When I2 S1 Sr2 (space group #166) is calculated with BEEF-vdW, the lowest q = 0 optical phonon frequency ν_opt (minus sign if imaginary) is 41.73 cm^-1.
When C6 Co1 Cs2 N6 Na1 (space group #225) (+3.6% isotropic strain within the (001) plane) is calculated with DFT (PBEsol) (remark: doubtful), the harmonic mean of the directional hole effective masses is 4.801 m_0.
When W3MoCu2Al10 (space group P4/mmm) (-1% biaxial strain in the (001) plane) is calculated with PET-OMat-S (machine-learned potential), the E(ε) − E(0) is 3.198 meV atom⁻¹ and the half-trace of the in-plane stress tensor (compression negative) is -3.486 GPa.
We ran MS0 on Pb3 S4 Se2 Sn3 (space group #156) (remark: doubtful: the gap is so narrow that the bands may be inverted) and found that its harmonic mean of the directional hole effective masses is 0.173 m_0.
We ran HSE06 hybrid DFT on Ge1 Hf1 Mg2 O6 (space group #146) (+1.2% [0001] uniaxial strain) and found that its computed direct band gap is 5.962 eV, its harmonic mean of the directional hole effective masses is 1.526 m_0, its E(ε) − E(0) is 0.970 meV atom⁻¹ and its longitudinal stress in uniaxial tension (+) or compression (−) is 2.715 GPa.
When As4 In8 N1 Sb3 (space group #160) is calculated with DFT (PBEsol), the volume per atom is 28.9 A^3/atom.
When ordered Cs₁.₅Rb₀.₅KBi (space group #156) is calculated with HSE06 hybrid DFT, the computed direct band gap is 0.518 eV.
When PtPdSi (space group Pnma) is calculated with DFT (PBEsol), the density of states within about 0.4 eV of the Fermi energy is 0.181 states/eV per atom.